Crystal & Space group & System & Method & Result \\
\hline
galena (PbS) & #225 & Se_S, 1 in 16 & r²SCAN & lattice constant a 5.988 Å; mean distance from the doped site to its 6 nearest neighbours 3.039 Å; change in volume per atom 0.659 % \\
ZrGeO4(100) surface & #119 & 7.7 Å film & PBE & electron affinity 3.88 eV \\